HSE06 hybrid DFT gives HfMgO3 (space group #148) a computed band gap of 6.74 eV.
r2SCAN meta-GGA gives Sn2Ni2TiSc (space group #160) an energy of formation of -0.61 eV/atom.
r2SCAN with the RPA's correction predicts that a neutral vacancy on the Fe sublattice (VFe) in Al3FeMn2 (space group #123) has an energy of a vacancy of Fe with the RPA's correction of 0.91 eV.
r2SCAN meta-GGA gives Os7B3 (space group #186) a surface energy of the lowest termination of the easiest face at the B-rich limit of 2.54 J/m² and a work function of the lowest termination of the easiest face at the B-rich limit of 4.98 eV.